DFT results

- Ga8Pd4La (I4/mmm): r2SCAN states at the Fermi level 0.31 per eV per atom